Computed values

r2SCAN+rVV10 run on film of tetragonal Ga₂AsP(100) [zincblende (110)] on cubic AlAs(110) finished: interfacial work of separation = 2.00 J/m^2, shortest interfacial contact distance = 2.38 Å, interface dipole = 0.12 eV
r2SCAN+rVV10 run on film of cubic CrN(100) on TiO₂(100) [P4₂/mnm] finished: interfacial work of separation = 1.57 J/m^2, shortest interfacial contact distance = 1.92 Å, interface dipole = -1.31 eV
r2SCAN+rVV10 run on film of tetragonal Si₃Ge(112) [diamond structure (110)] on cubic CoAl₂O₄(110) finished: interfacial work of separation = 1.61 J/m^2, shortest interfacial contact distance = 1.74 Å, interface dipole = 0.69 eV
r2SCAN+rVV10 run on Al₃Sc(111)/SrF₂(111) (remark: this method failed a lab check: a work of adhesion's change between two substrates) finished: interfacial work of separation = 0.49 J/m^2, work of adhesion (capped at twice the metal surface energy) = 0.49 J/m^2, contact angle = 133 deg